{"formula": "reaction MoCpN(CO)* → MoCpN* + CO* on Mo(110) precovered with 10.7 O per nm²", "case": "1.12 nm² cell", "xc": "harmonic transition-state theory on RPBE//rev-vdW-DF2", "remark": "the layer rearranges into a higher form than its reference, and a lower one may exist; the layer has a lower arrangement that the search missed; the barrier may be far too high, as the path may not begin at the reactant's lowest pose", "log10(k_1/s⁻¹), forward step, T = 200 °C": -1.5, "log10(k_1/s⁻¹), forward step, T = 300 °C": 1.1, "log10(k_1/s⁻¹), forward step, T = 400 °C": 2.9}
{"formula": "reaction Co(Me-amd)2* → Co(Me-amd)* + Me-amd* on Co/Si-terminated CoSi(100) precovered with 2.6 N(CH3)2 per nm²", "case": "1.56 nm² cell, Me-amd: N,N'-dimethylacetamidinate", "xc": "harmonic transition-state theory on optB88-vdW//rev-vdW-DF2", "remark": "the same calculation in rev-vdW-DF2 missed its lab check on clean surfaces' barriers; a lower path may have been missed; DFT didn't follow the whole path; may be too fast, as any rise to the separated fragments isn't counted", "log10(k_1/s⁻¹), forward step, T = 200 °C": 11.5, "log10(k_1/s⁻¹), forward step, T = 300 °C": 12.0, "log10(k_1/s⁻¹), forward step, T = 400 °C": 12.3, "log10(reaction probability per collision from the gas) at 300 °C, site blocking by the layer ignored": 0.0}